{"formula": "trigonal ordered Sn₀.₂₅Si₀.₇₅", "sg": "P3m1", "case": "neutral silicon vacancy (V_Si) (next to 4 Si), 36-atom cell, Si-rich", "xc": "DFT (r2SCAN)", "remark": "doubtful", "energy of formation [eV]": 1.16}
{"formula": "hexagonal ordered W₀.₅Mo₀.₅Se₂", "sg": "P6̄m2", "case": "neutral selenium vacancy (V_Se) (next to 3 Mo), 24-atom cell, from the pure elements", "xc": "PBE+D3(BJ)", "energy of formation [eV]": 3.17}
{"formula": "ZrTiInC", "sg": "P-6m2", "case": "neutral In vacancy (next to 6 In and 6 Zr), 32-atom cell, from the pure elements", "xc": "LAK", "remark": "doubtful: it includes the strain energy of another functional's geometry", "energy of formation [eV]": 2.31}
{"formula": "W3MoS2Se6", "sg": "P3m1", "case": "neutral S-on-Se antisite (site 3 of 6), 36-atom cell, from the pure elements", "xc": "PET-OMat-S (machine-learned potential)", "remark": "doubtful: it includes the strain energy of another functional's geometry", "energy of formation [eV]": -0.53}
{"formula": "InSb₃Se₃Te₃", "case": "neutral tellurium on the selenium site (Te_Se) (site 2 of 3) in a sheet, 20-atom cell, from the pure elements", "xc": "optB88-vdW", "remark": "doubtful: it includes the strain energy of another functional's geometry", "energy of formation [eV]": 0.21}
{"formula": "monoclinic ordered In₀.₂Ga₀.₆Al₀.₂Sb", "sg": "Cm", "case": "neutral antimony vacancy (V_Sb) (next to 1 Al and 3 Ga), 30-atom cell, from the pure elements", "xc": "PET-OMat-S (machine-learned potential)", "energy of formation [eV]": 2.63}
{"formula": "zinc-blende InN", "case": "neutral indium vacancy (V_In), 32-atom cell, N-rich", "xc": "DFT-PBEsol", "energy of formation [eV]": 6.55}
{"formula": "epsilon-InSe", "sg": "P-6m2", "case": "neutral In vacancy (site 2 of 2), 32-atom cell, Se-rich", "xc": "DFT (LDA)", "remark": "doubtful: it includes the strain energy of another functional's geometry", "energy of formation [eV]": 1.59}
{"formula": "rhombohedral GaAlO₃", "sg": "R32", "case": "neutral hydrogen in an interstitial position (Hᵢ), 40-atom cell, from the pure elements", "xc": "DFT (LDA)", "remark": "doubtful: it includes the strain energy of another functional's geometry", "energy of formation [eV]": 2.91}
{"formula": "In3GaTe2Se2", "sg": "P3m1", "case": "neutral In-on-Ga antisite, 32-atom cell, from the pure elements", "xc": "SevenNet-l3i5+D3(BJ) (machine-learned potential)", "energy of formation [eV]": -0.01}
{"formula": "cubic Pt₇Au", "sg": "Fm3̄m", "case": "neutral gold on the platinum site (Au_Pt) (next to 12 Pt), 32-atom cell, Au-rich", "xc": "DFT-PBEsol", "energy of formation [eV]": 0.35}
{"formula": "GeBiSbTe₄", "case": "neutral germanium on the tellurium site (Ge_Te) (next to 3 Bi and 3 Sb) in a sheet, 28-atom cell, from the pure elements", "xc": "DFT-PBEsol", "energy of formation [eV]": 1.49}
{"formula": "AlB2-type TiB₂", "sg": "P6/mmm", "case": "neutral hydrogen in an interstitial position (Hᵢ), 24-atom cell, Ti-rich", "xc": "rSCAN", "remark": "doubtful: it includes the strain energy of another functional's geometry", "energy of formation [eV]": 1.55}
{"formula": "trigonal GaAl₂N₃", "sg": "P3m1", "case": "neutral aluminum vacancy (V_Al) (site 1 of 2), 24-atom cell, from the pure elements", "xc": "DFT-PBEsol", "energy of formation [eV]": 9.35}
{"formula": "Al2AsSb", "sg": "R3m", "case": "neutral Al-on-Sb antisite, 28-atom cell, from the pure elements", "xc": "DFT-PBEsol", "energy of formation [eV]": 2.38}
{"formula": "orthorhombic RhIrO₄", "sg": "Cmmm", "case": "neutral iridium on the rhodium site (Ir_Rh), 24-atom cell, from the pure elements", "xc": "MACE-MPA-0 (machine-learned potential)", "energy of formation [eV]": 0.05}